| Formula | Space group | Case | experiment | Functional | Calculated VBM–CBM gap [eV] |
|---|---|---|---|---|---|
| cubic K₃Sb | Fm3̄m | under an applied pressure of 2 GPa | K3Sb (hexagonal, Na3As type, P63/mmc): band gap 1.1 eV (n-type) | GW (G₀W₀@PBE) | 2.6 |